Computed values

## In2YNa3S6 (No. 12)
DFT-r2SCAN results
NaInS2–NaYS2 mixing energy (R-3m endmembers as reference): 21.31 meV per atom